DFT results

[HSE06@PBE] CaZnO2 (P-4m2): computed min. direct gap = 3.773 eV